First-principles data

Calculations on TlFeO3 (#194) with r²SCAN yield a formation energy of -1.21 eV/atom. With HSE, we obtain for Mn2O3 (#148) a calculated least direct gap of 2.22 eV. Experimentally, Mn2O3 (ζ, perovskite, P-1) has a band gap of 0.45 eV (direct). Calculations on CdSnO3 (#62) with r²SCAN yield a shear modulus of 83 GPa and a Young's modulus of 216 GPa. With GGA-PBE, we obtain for RbCaI3 (#62) a density of 3.81 g/cm³, an energy above competing phases of -3 meV/atom and a cohesive energy of 2.92 eV/atom.